Computed values

Task: estimate the r2SCAN molecular dynamics result for the recoil ejection of TiF2 from the surface of (100) surface of TiN, initially bare, where 1.4 N per nm² are each replaced by 3 F (TiF2 (bridging ligands included) given a 9.158 eV kick normal to and out of the surface, 4 Ti-N and 4 F-Ti bonds to the surface, Ti lying 1.79 Å below the top atom, 0.71 nm² lateral cell, 0 K, one MD run).
Answer: kinetic energy of the TiF2 along the normal (at 137.66 fs) 1.06 eV, kinetic energy of the TiF2 along the normal (at 171.34 fs) 0.89 eV and kinetic energy of the TiF2 along the normal (at 207.83 fs) 0.77 eV